Calculated properties

When Li on Mg's site next to Li on Mg's site in MgO in Fm-3m (charge 0, spin 1, about D2h symmetry, nucleus: Li with 4 O at 1.99 to 2.12 Å, part of the defect, 2.38 Å from the atom with the most spin, mean of 2 alike) is calculated with PBEsol on HSE06 geometries (remark: HSE06, which gave the structure, may spread the hole too far; not a gapped ground state in this method), the isotropic ⁷Li hyperfine coupling a is -1.42 MHz, the axial ⁷Li hyperfine coupling b (A∥ = a + 2b) is -0.38 MHz, the quadrupole coupling eQVzz/h of ⁷Li is -0.03 MHz and the net spin on the atom (in its Voronoi cell) is -0.001 electrons. When Ga on Zn's site next to Li on Zn's site in InGaZnO4 in P2/m (Ga and Zn ordered in rows, charge +1, spin 1/2, about C1 symmetry, nucleus: Li with 4 O at 1.92 to 2.03 Å, part of the defect, 2.01 Å from the atom with the most spin) is calculated with PBEsol on HSE06 geometries, the isotropic ⁷Li hyperfine coupling a is -2.06 MHz, the axial ⁷Li hyperfine coupling b (A∥ = a + 2b) is 1.57 MHz, the quadrupole coupling eQVzz/h of ⁷Li is -0.08 MHz and the net spin on the atom (in its Voronoi cell) is -0.003 electrons. We ran DD-PBE0 on HSE06 geometries on the Ge_Al–Li_Al pair in AlN (aluminum nitride) (charge +1, spin 1, about C1 symmetry, nucleus: Li with 4 N at 1.90 to 2.30 Å, part of the defect, 2.17 Å from the atom with the most spin) (remark: the ground state is unsure) and found that its isotropic ⁷Li hyperfine coupling a is -2.48 MHz, its axial ⁷Li hyperfine coupling b (A∥ = a + 2b) is -1.63 MHz, its quadrupole coupling eQVzz/h of ⁷Li is 0.39 MHz and its net spin on the atom (in its Voronoi cell) is 0.072 electrons. We ran PBEsol on HSE06 geometries on Ga on Si's site next to interstitial Li in α-quartz SiO2 in P3221 (charge +1, spin 1/2, about C1 symmetry, nucleus: Li with 4 O at 1.93 to 2.00 Å, 1 Si at 2.59 Å and 1 Ga at 2.63 Å, part of the defect, 3.97 Å from the atom with the most spin) (remark: HSE06, which gave the structure, may spread the hole too far) and found that its isotropic ⁷Li hyperfine coupling a is -0.32 MHz, its axial ⁷Li hyperfine coupling b (A∥ = a + 2b) is 0.29 MHz, its quadrupole coupling eQVzz/h of ⁷Li is -0.10 MHz and its net spin on the atom (in its Voronoi cell) is 0.000 electrons. We ran PBEsol on HSE06 geometries on the Fe_Ga–Li_Ga pair in GaN (gallium nitride) (charge +1, spin 3, about Cs symmetry, nucleus: Li with 4 N at 1.97 to 2.20 Å, part of the defect, 3.09 Å from the atom with the most spin) (remark: may be spin-contaminated; not a gapped ground state in this method) and found that its isotropic ⁷Li hyperfine coupling a is -0.68 MHz, its axial ⁷Li hyperfine coupling b (A∥ = a + 2b) is -0.30 MHz, its quadrupole coupling eQVzz/h of ⁷Li is 0.15 MHz and its net spin on the atom (in its Voronoi cell) is 0.049 electrons. We ran r²SCAN on HSE06 geometries on the F_O–Li_Ga pair in β-gallium oxide in C2/m (charge +1, spin 1, on the Ga site with 4 O at a mean 1.84 Å and the O site with 3 Ga at a mean 1.91 Å, about Cs symmetry, nucleus: Li with 3 O at 1.83 to 1.93 Å and 1 F at 1.88 Å, part of the defect, 1.93 Å from the atom with the most spin) and found that its isotropic ⁷Li hyperfine coupling a is -2.85 MHz, its axial ⁷Li hyperfine coupling b (A∥ = a + 2b) is -1.08 MHz, its quadrupole coupling eQVzz/h of ⁷Li is 0.15 MHz and its net spin on the atom (in its Voronoi cell) is -0.007 electrons.